Crystal	Symmetry	System	Method	Remark	Result
L10 GaMn(110)	-	t$_{film}$ = 7.7 Å	DFT-PBEsol	-	density of states within about 0.2 eV of the Fermi level 0.850 states/eV per atom; spin polarisation near the Fermi level -23.01 %; largest spin moment on one atom 3.390 μB
hcp Zn(0001)	-	t$_{film}$ = 21.6 Å	DFT-PBEsol	-	density of states within about 0.2 eV of the Fermi level 0.181 states/eV per atom
SO$_6$I$_2$	C2/c, monoclinic	sheet, 2 monolayers	DFT-PBEsol	-	ionization energy 7.30 eV
Ni$_2$GeSi(010)	Pmc2$_1$, orthorhombic	t$_{film}$ = 11.5 Å	DFT-PBEsol	-	density of states within about 0.2 eV of the Fermi level 0.501 states/eV per atom
LiI	P63mc	(10-10) surface, 15.8 Å film	PET-MAD-S 1.6+D3(BJ) (machine-learned potential)	-	surface energy 0.23 J/m2
In3P2As	Imm2	-	RPBE	-	volume 28.7 Å³/atom
Ti$_3$HfSi$_8$	Amm2, orthorhombic	neutral Si vacancy defect (next to 2 Hf, 4 Si and 2 Ti), relative to the pure elements, supercell of 36 atoms	vdW-DF-C09	doubtful: it includes the strain energy of another functional's geometry	defect formation energy 1.59 eV
Cd$_4$S$_2$SeTe(010)	Cm, monoclinic	t$_{film}$ = 4.3 Å	DFT-r2SCAN	-	surface energy 0.28 J/m2
Ag$_2$Li$_3$(110)	P4/mmm, tetragonal	t$_{film}$ = 8.9 Å	PBE+D4	doubtful	density of states within about 0.2 eV of the Fermi level 0.319 states/eV per atom
Li2Au5	C2/m	(100) surface, 9.4 Å film	PBE+rVV10L	-	work function 4.11 eV
TiZrSiGe(010)	P2$_1$/m, monoclinic	t$_{film}$ = 5.6 Å	PET-MAD-S 1.6 (machine-learned potential)	-	surface energy 1.78 J/m2
Sn$_2$S$_3$Se	R$\bar{3}$m, rhombohedral	-	DFT (LDA)	-	shear modulus (Hill average) 26.99 GPa; Young's modulus (Hill average) 66.94 GPa; elastic constant C11 79.34 GPa; elastic constant C12 23.79 GPa; elastic constant C13 21.99 GPa; elastic constant C33 93.04 GPa
thortveitite (Sc$_2$Si$_2$O$_7$)	-	substitutional Mg on the Sc site, 25% Mg-doped	DFT-PBEsol	-	lattice constant a 6.392 Å; lattice constant b 8.579 Å; lattice constant c 4.720 Å; mean distance from the doped site to its 6 nearest neighbours 2.126 Å; change in volume per atom 0.090 %
NbYO$_4$(001)	P2/c, monoclinic	t$_{film}$ = 7.9 Å	DFT-PBE	-	ionization energy 7.22 eV
chalcopyrite SnCdAs$_2$(110)	-	t$_{film}$ = 8.6 Å	DFT-r2SCAN	-	mean distance to the nearest neighbour 2.603 Å; distance between the film's outermost nuclei 7.359 Å; shortest distance between two atoms 2.527 Å
CuNa$_3$O$_2$	R$\bar{3}$c, rhombohedral	substitutional Zn on the Cu site, 1 in every 4 substituted	DFT-PBE	-	lattice constant a 6.887 Å; lattice constant c 13.81 Å; mean distance from the doped site to its 2 nearest neighbours 1.826 Å; change in volume per atom 3.752 %
TaTi(100)	Cmmm, orthorhombic	t$_{film}$ = 6.5 Å	PET-MAD-S 1.6 (machine-learned potential)	-	surface energy 2.30 J/m2
NiPtCo(11$\bar{2}$0)	P3m1, trigonal	t$_{film}$ = 5.2 Å	DFT-PBEsol	-	work function 4.85 eV
Al$_2$NP	P3m1, trigonal	-	DFT-PBE	-	energy of formation -0.70 eV/atom
In$_5$Ag$_4$AuSn$_2$	Cm, monoclinic	-	DFT-PBEsol	-	density of states within about 0.4 eV of the Fermi level 0.390 states/eV per atom
Si$_2$CGe(100)	Pmn2$_1$, orthorhombic	t$_{film}$ = 6.6 Å	PBE+D3(BJ)	-	ionization energy 4.83 eV
RuTiGe	-	(001) film, roughly 12 angstroms thick, using the ordered phase's crystallographic axes, outermost titanium atoms replaced by tungsten	DFT-PBE	-	work function 4.14 eV
Ge$_2$SiC	Pmm2, orthorhombic	substitutional B on the C site, 1 in every 8 substituted	DFT-PBEsol	-	density of states within about 0.4 eV of the Fermi level 0.203 states/eV per atom
GeSi$_2$N$_4$	P2$_1$/m, monoclinic	substitutional O on the N site (site 2 of 4), 1 in every 16 substituted	DFT (LDA)	-	net spin moment of the cell 1 μB; largest spin moment on one atom 0.633 μB